Simulation summary

α-cristobalite SiO2(101) with 4.9 single silanols per nm², C atom (in a molecule with no bond to the surface; bonded to 3 H and C) of intact adsorbed (1,5-cyclooctadiene)(ethylcyclopentadienyl)iridium, coverage 0.61 per nm² by HSE06 ΔSCF on r2SCAN+rVV10 geometries (remark: its lab check passed, but had no case like this) -> core-level C 1s binding energy (from the vacuum level of the adsorbate-free surface, calibrated to one measured line) 290.47 eV